First-principles data

With HSE06 with spin-orbit coupling where it matters, at 300 K, we obtain for chalcopyrite cadmium silicon diarsenide a density-of-states mass of the holes in HSE06 of 0.30 mₑ.
Calculations on CdBeS2 in Pna21 (carriers: holes) with HSE06 with spin-orbit coupling where it matters, at 300 K yield a density-of-states mass of the holes in HSE06 of 1.08 mₑ.
With HSE06 with spin-orbit coupling where it matters, at 300 K, we obtain for CuAu-ordered InAlAs2 in P-4m2 a density-of-states mass of the holes in HSE06 of 0.31 mₑ.
With HSE06 with spin-orbit coupling where it matters, at 300 K, we obtain for Cu2ZnSiTe2S2 in C2 a density-of-states mass of the holes in HSE06 of 0.65 mₑ.
With HSE06 with spin-orbit coupling where it matters, at 300 K, we obtain for InAl3Te4 in P63mc a density-of-states mass of the holes in HSE06 of 0.50 mₑ.
With HSE06 with spin-orbit coupling where it matters, at 300 K, we obtain for HfSe2S in P21/m a density-of-states mass of the holes in HSE06 of 2.90 mₑ.